AcCsS2 [R-3m, #166], (11-20) slab, 11.1 Å slab | HSEsol | ionization potential (IP): 4.5 eV
VOF [Pnma], (100) surface, 10.5 Å film | HISS | ionization potential (IP): 7.2 eV
CuYO3 [Pnma, #62], (100) slab, 12.4 Å slab | r²SCAN | ionization potential (IP): 6.1 eV
YTaN2O [Pmc21], (110) surface, 12.5 Å film | r²SCAN | ionization potential (IP): 6.0 eV
ordered In0.875Ga0.125Se0.625S0.375 [Pm, #6], sheet, 2 monolayers | PBEsol+D3(BJ) (remark: doubtful) | ionization potential (IP): 5.5 eV
SnTe [Pnma], sheet, 2 layers | r²SCAN | ionization potential (IP): 4.1 eV
La2MgSiO6 [I4/m, #87], (100) slab, 10.7 Å slab | GGA-PBEsol | ionization potential (IP): 6.1 eV
ordered Cd0.5Zn0.5S [Pna21, #33], (110) slab, 10.3 Å slab | WC | ionization potential (IP): 5.8 eV
ordered In0.5Al0.5As0.5Sb0.5 [Pmn21, #31], (110) slab, 11.2 Å slab | DFT-LDA | ionization potential (IP): 5.0 eV
ordered Sn0.8Ge0.2S0.8Se1.2 [Cm, #8], sheet, 1-layer | HSE06+D3(BJ) | ionization potential (IP): 6.6 eV
ordered In0.8Ga0.2As0.8Sb0.2 [I-4m2, #119], (100) slab, 8.6 Å slab | sX-LDA | ionization potential (IP): 5.1 eV
Ge2Si [P2/m, #10], (001) slab, 9.7-Å-thick slab passivated with hydrogen | r²SCAN | ionization potential (IP): 4.7 eV
LaH2I [R-3m], sheet, 1 layer | r²SCAN+D3(BJ) | ionization potential (IP): 6.3 eV
SnMg3SrN4 [Cm, #8], (010) slab, 3.4 Å slab | r²SCAN | ionization potential (IP): 3.6 eV
BiLi2RbCl6 [R-3, #148], (11-20) slab, 6.6 Å slab | HISS (remark: doubtful: the cells may differ in a second way, such as a distortion that only some of them made, so their differences needn't come from the stated change) | ionization potential (IP): 8.2 eV
TaInO3 [C2/m, #12], (100) slab, 9.5 Å slab | GGA-PBEsol | ionization potential (IP): 5.3 eV
SnYCsCl6 [P312, #149], (11-20) slab, 3.6 Å slab | MGGAC | ionization potential (IP): 6.7 eV
CaRb2Br4 [C2/m, #12], (001) slab, 8.1 Å slab | DFT-LDA | ionization potential (IP): 5.8 eV
Sn3O4 (tritin tetroxide) [Pbam, #55], (100) slab, 7.3 Å slab | GGA-PBEsol | ionization potential (IP): 5.4 eV
ordered Hf0.75Zr0.25S0.5Se1.5 [Pm, #6], sheet, 2 monolayers | r²SCAN+D3(BJ) | ionization potential (IP): 6.0 eV
Y2CN2O2 [P-3m1, #164], (11-20) slab, 7.4 Å slab | HSE | ionization potential (IP): 5.4 eV
CdBa2B2O6 [C2/m, #12], (100) slab, 4.2 Å slab | HSE | ionization potential (IP): 4.7 eV
NbO2 (niobium dioxide) [P21/c, #14], (001) slab, 5.1 Å slab | GGA-PBEsol | ionization potential (IP): 4.9 eV
MgCdTe2 [Pmc21], (110) surface, 11.9 Å film | GGA-PBEsol | ionization potential (IP): 5.6 eV